DFT results

compound, space group, method, reflectance at 450 nm [%], reflectance at 550 nm [%], reflectance at 633 nm [%], reflectance at 650 nm [%]
BaPdCuSi2 (barium palladium copper silicide), I-4m2, DFT-r2SCAN, 36, 37, 55, 55